Simulation summary

Calculations on Ba5PdCd2 (Fmmm, #69) with r²SCAN yield a largest local moment of 0.08 μB, a magnetization of 0.01 T, a modulus of the electron spin polarization P(E_F) of 8 % and a min(E_non-FM) − E_FM of 49 meV per magnetic atom. Calculations on SrCrHO2 (P4/mmm) with r²SCAN yield a magnetization M of 0.00 Bohr magnetons per atom. Calculations on CeRuSi (P4/nmm, #129) with r²SCAN yield a heat of formation of -0.83 eV per atom. With r²SCAN, we obtain for LiCaNi2P2 (P-3m1, #164) a heat of formation of -0.87 eV per atom.